An In atom (bonded to 6 O at 2.11 to 2.22 Å) in a-InGaO (In:Ga = 2:1) (undefected host, quenched structure no. 3) was studied in LAK on r2SCAN geometries (remark: such values missed their lab check, which had only other elements; a learned potential made the glass), where its ¹¹⁵In nuclear quadrupole coupling constant (C_Q) equals 120 MHz.

Within RPBE//rev-vdW-DF2, CH3CH2CH2* → CH3CH2CH* + H* on Al/Cu-terminated θ-CuAl2(101) is found to have an intrinsic activation energy of the surface step, from the adsorbed reactant of 1.40 eV.